Computed values

r²SCAN+rVV10 predicts that Zn2SnGeP4 [I-4] has a calculated energy band gap of 1.4 eV. evGW@r²SCAN gives tetragonal MgCs2SiTe4 [I-42m] a calculated energy band gap of 3.3 eV.